DFT results

## α-cristobalite SiO2(101) with 4.9 single silanols per nm², etch step (*O)3TiF + HF(g) + H2O(g) → (*O)2TiF2···*OH + H2O(g) (HF adding across the Ti-O back bond, with H2O as the proton's relay; Ti in place of the reacting Si atom), 1.63 nm² cell
HSE06-D3(BJ)//r2SCAN+rVV10 with a ωB97M-V cluster correction results
remark: r2SCAN+rVV10 missed its lab check on barriers
TS energy relative to isolated reactants: -1.18 eV
backward barrier from the surface-bound products: 0.18 eV